rev-vdW-DF2 predicts that TiNbAl6 in Cmme (under 8 GPa pressure) has a density of states within about 0.4 eV of the Fermi level of 0.302 states/eV per atom.
rMS-RPBEl gives Sn3C4 in C2/m a density of states within about 0.4 eV of the Fermi level of 0.074 states/eV per atom.